First-principles data

Task: estimate the LAK on r²SCAN geometries result for the 24 In atoms in low-density amorphous InGaZnO4 (5.53 g/cm³) (sample 4, generated by quenching, no defect introduced) (remark: such values missed their lab check, which had only other elements; a learned potential made the glass).
Answer: mean size of the quadrupole coupling C_Q of ¹¹⁵In (over all) 224 MHz, mean size of the quadrupole coupling C_Q of ¹¹⁵In (over the 16 bonded to 5 O) 231 MHz and mean size of the quadrupole coupling C_Q of ¹¹⁵In (over the 8 bonded to 6 O) 209 MHz